First-principles data

Crystal, Space group, Case, Method, Result
Ag10Cu2Sn3Sb, Pm, +0.8% uniaxial strain along [010], GGA-PBE, density of states within about 0.4 eV of the Fermi level 0.264 states/eV per atom
Ta₃MnLi₂O₈, "R3m, No. 160", +2% [0001] uniaxial strain, GGA-PBEsol, "density of states within about 0.4 eV of the Fermi level 0.282 states/eV per atom; spin polarisation near the Fermi level 6.35 %; largest spin moment on one atom 4.155 μB; energy relative to the unstrained cell 1.444 meV/atom; uniaxial stress, positive in tension 2.401 GPa"
CoCd5O6, P3m1, -, GGA-PBE, density of states within about 0.4 eV of the Fermi level 0.192 states/eV per atom; spin polarisation near the Fermi level -82.72 %; largest spin moment on one atom 2.659 μB
GeInGa₃Te₇, "P3m1, No. 156", -, LAK, density of states within about 0.4 eV of the Fermi level 0.330 states/eV per atom
Mo, I4/mmm, -, PW91, density of states within about 0.4 eV of the Fermi level 0.939 states/eV per atom
V₄TiZrSi₁₂, "P2, No. 3", +2.25% [100]/[010] shear strain, r²SCAN, density of states within about 0.4 eV of the Fermi level 0.336 states/eV per atom; energy relative to the unstrained cell 2.638 meV/atom; shear stress 2.815 GPa
Nb₃TaC₄, "Pmm2, No. 25", -, optB88-vdW, density of states within about 0.4 eV of the Fermi level 0.230 states/eV per atom
CuZr₂Se₄, "Fd3̄m, No. 227", (110) plane strained biaxially by -0.5%, GGA-PBEsol, "density of states within about 0.4 eV of the Fermi level 0.375 states/eV per atom; energy relative to the unstrained cell 0.392 meV/atom; mean in-plane stress, positive in tension -0.526 GPa"